Computed values

copper zinc oxide CuZn2O3 in P3m1, P3m1 ordered phase, 17% dissimilar pairs by PBE → atomic volume 12.2 Å³ per atom
cesium scandium gold telluride CsSc3Au2Te6 in C2/m by SevenNet-0 (machine-learned potential) → atomic volume 31.4 Å³ per atom